When tBuNH2 adsorbed on Si(100)-(2×1), with one Cl on each dimer atom (not dissociated, surface concentration 0.85E14 cm-2) is calculated with HSE06-D3//r2SCAN+rVV10 (remark: not checked against measurements; at best metastable, as a reacted form is lower in r2SCAN+rVV10), the E_slab+ads − E_slab − E_ads,free is -0.30 eV.
We ran r2SCAN+rVV10 on SiMe4 adsorbed on bare NiAl(110) (not dissociated, surface concentration 1.08E14 cm-2) (remark: this method missed its lab check) and found that its E_slab+ads − E_slab − E_ads,free is -0.35 eV.
When BCl3 precursor or reactant on a dried a-SiO2 film surface with strained, exposed Si and 1.4 free OH/nm² (not dissociated, surface concentration 0.69E14 cm-2) is calculated with HSE06-D3//r2SCAN+rVV10 (remark: the same calculation in r2SCAN+rVV10 missed its lab check; one small patch, and a learned potential made the glass; the surface is metastable, as it has a lower form; at best metastable, as a reacted form is lower in r2SCAN+rVV10), the E_slab+ads − E_slab − E_ads,free is -0.61 eV.
When PF3-adsorbed hydroxylated α-Al2O3 (0001) surface, 15.3 bridging OH groups/nm² (not dissociated, surface concentration 0.73E14 cm-2) is calculated with ωB97M-V//r2SCAN+rVV10 (remark: not checked against measurements), the E_slab+ads − E_slab − E_ads,free is -0.48 eV.
When CO on Cl/Rh(111) at an Cl precoverage of 3.0 atoms/nm² (surface cell area 1.01 nm²) is calculated with RPBE//rev-vdW-DF2 (remark: the same calculation in rev-vdW-DF2 missed its lab check on clean surfaces), the chemisorption or physisorption energy (negative if bound) is -1.55 eV and the adsorption energy difference from the bare surface (positive if weaker) is 0.04 eV.
We ran rev-vdW-DF2 on SiF3I adsorbate on PtSi(011) with Si termination, indexed with axes b < a < c (remark: this method missed its lab check) and found that its chemisorption or physisorption energy (negative if bound) is -0.34 eV and its formation energy with HF(g), SiH4(g), HI(g) and H2(g) as reference species is -4.76 eV.
When NH3 on the hydroxylated (-111) facet of monoclinic-phase HfO2 bearing both terminal (2.3 nm⁻²) and bridging (2.3 nm⁻²) OH (not dissociated, surface concentration 0.76E14 cm-2) is calculated with rev-vdW-DF2//r2SCAN+rVV10 (remark: not checked against measurements), the E_slab+ads − E_slab − E_ads,free is -1.32 eV.
We ran RPBE//rev-vdW-DF2 on CH3CHNCH3 adsorbate on IrSi(011) with Si termination, indexed with axes b < a < c (remark: the same calculation in rev-vdW-DF2 missed its lab check) and found that its chemisorption or physisorption energy (negative if bound) is -0.72 eV and its E_form (ref. CH4(g), NH3(g), H2(g)) is 3.09 eV.
We ran rev-vdW-DF2 on adsorbed SiCl2(CH3)2 on Ru(0001) (remark: this method missed its lab check) and found that its chemisorption or physisorption energy (negative if bound) is -0.71 eV and its formation energy with CH4(g), SiH4(g), HCl(g) and H2(g) as reference species is -2.14 eV.
When SiH2(NHtBu)2 adsorbed on Mo(110), with half a layer of O in threefold hollows (2×1) (not dissociated, surface concentration 0.55E14 cm-2) is calculated with rev-vdW-DF2 (remark: not checked against measurements; at best metastable, as a reacted form is lower in r2SCAN+rVV10), the E_slab+ads − E_slab − E_ads,free is -1.38 eV.
When trimethyl(pyrrolidino)silane adsorbed on bare α-MoO3(010) (not dissociated, surface concentration 0.77E14 cm-2) is calculated with r2SCAN+rVV10 (remark: not checked against measurements; the gap nearly closes, so it's sensitive to the cell and method; at best metastable, as a reacted form is lower in r2SCAN+rVV10), the E_slab+ads − E_slab − E_ads,free is -0.92 eV.
We ran ωB97M-V//r2SCAN+rVV10 on O3 adsorbed on hydroxylated anatase TiO2(001), with 4.7 terminal OH per nm² (coverage 0.78 per nm², intact) (remark: not checked against measurements; the real surface's reconstruction is left out) and found that its E_slab+ads − E_slab − E_ads,free is -0.29 eV.